Calculated properties

[PBEsol ΔSCF on r²SCAN+rVV10 geometries] hydroxylated (0001) surface of α-Al2O3 with a bridging OH density of 15.3 nm⁻², Al atom (bonded to 3 N, and to O of the surface) of intact adsorbed Al(NMe2)3, adsorbed at a surface density of 0.73 × 10¹⁴ per cm² (remark: its lab check passed, but had no case like this; its calibration, in a metal, may not carry over): Al 2p3/2 binding energy (referenced to the vacuum level of the adsorbate-free surface, calibrated to one measured line) = 77.27 eV